compound; space group; system; method; remark; result; experimental value
tetragonal Co2RhPt; P4/mmm; -; DFT (r2SCAN); -; volume 13 A^3/atom; -
orthorhombic Cs2ZrO3 (cesium zirconate); Cmcm; -; DFT (PBE); -; "ρ 5.01 g/cm³; ΔE vs. competing phases -71 meV per atom; atomisation energy per atom 5.26 eV/atom"; density = 5.2 g/cm³ (orthorhombic, theoretical (X-ray) density)
triclinic Mn4Al11; P-1; -; DFT (PBE); -; calculated E_g (direct) 0.20 eV; -
monoclinic MgBe2F6; C2; -; DFT (PBE); -; calculated band gap 7.3 eV; -
rhombohedral Cs5CuBi2; R-3m; -; hybrid DFT (HSE06); -; calculated E_g (direct) 1.34 eV; -
hexagonal Na5CaSiP; P-6m2; -; DFT (r2SCAN); -; calculated band gap 0.3 eV; -
orthorhombic K5Au4O8F; Pmmm; -; DFT (r2SCAN); -; B_0 57 GPa; -
Co2IrPd2; Immm; -; DFT (r2SCAN); -; ΔH_f 0.1 eV/atom; -
K3CuC4; Ibam; -; hybrid DFT (HSE06); -; calculated band gap 4.0 eV; -
triclinic TlScAlF7; P-1; spin-unpolarized; r2SCAN+rVV10; -; calculated band gap 5.0 eV; -
rhombohedral Fe5Nb2O12; R3; -; r2SCAN+rVV10; the magnetic order is undecided; "largest site-resolved magnetic moment 3.74 Bohr magnetons; J_s 0.00 T; ferromagnetic stabilization energy relative to the lowest competing magnetic order -171 meV per magnetic atom"; -
cubic FeO(OH) (iron oxyhydroxide); P213; -; DFT (r2SCAN); -; magnetization M 0.0 Bohr magnetons per atom; -
tetragonal Co9O8Cl2; P-4m2; -; DFT (r2SCAN); -; "largest site-resolved magnetic moment 2.31 Bohr magnetons; J_s 0.00 T; ferromagnetic stabilization energy relative to the lowest competing magnetic order -114 meV per magnetic atom"; -
cubic RbCuHgF6; F-43m; -; hybrid DFT (HSE06); -; calculated band gap 2.3 eV; -
KErS2; R-3m; -; hybrid DFT (HSE06); 4f levels left out; calculated band gap 3.2 eV; -
Ac2MgS4; Pnma; -; hybrid DFT (HSE06); -; ΔH_f -2.1 eV/atom; -
double perovskite Ba2ScNbO6; Fm-3m; -; DFT (r2SCAN); -; "ρ 6.04 g/cm³; ΔE vs. competing phases -88 meV per atom; atomisation energy per atom 6.58 eV/atom"; -
Ca2PCl; R-3m; -; r2SCAN+rVV10; -; volume 25 A^3/atom; -
RbOCN; Ima2; -; hybrid DFT (HSE06); -; calculated E_g (direct) 6.24 eV; -
BeIn2S4; Fd-3m; -; DD-RSH-CAM with spin-orbit coupling; -; calculated energy by which the lowest direct gap exceeds the band gap with the DD-RSH-CAM functional 0.02 eV; -
cubic BaOs4As12; Im-3; -; DFT (r2SCAN); -; ΔH_f -0.4 eV/atom; -
ZnCo2O4; Fd-3m; no spin; r2SCAN+U; -; ρ 6.25 g/cm³; -
orthorhombic MgVO3; Pnma; -; DFT (r2SCAN); -; "ρ 3.60 g/cm³; ΔE vs. competing phases 23 meV per atom; atomisation energy per atom 5.77 eV/atom"; -
monoclinic CrSI; P21/m; -; r2SCAN+rVV10; -; magnetization M 1.0 Bohr magnetons per atom; -